Calculations on ThZrBi (space group I4/mmm) with r²SCAN+rVV10 yield a theoretical bandgap of 0.00 eV.
With r²SCAN, we obtain for LuAgPb (space group F-43m) a theoretical bandgap of 0.00 eV.
With r²SCAN, we obtain for HfRhGa (space group P-62m) a theoretical bandgap of 0.00 eV.
With r²SCAN, we obtain for Zr6IrPb2 (space group P-62m) a theoretical bandgap of 0.00 eV.
Calculations on Na2PbCl6 (space group P312) with HSE yield a theoretical bandgap of 2.55 eV.
Calculations on half-Heusler NbRuSb (space group F-43m) with r²SCAN yield a theoretical bandgap of 0.57 eV.
With DD-RSH-CAM with spin-orbit coupling, we obtain for LiAgBr2 (space group R-3m) a theoretical bandgap of 4.97 eV.
Calculations on In2IBr (space group Amm2) with r²SCAN+rVV10 yield a theoretical bandgap of 1.05 eV.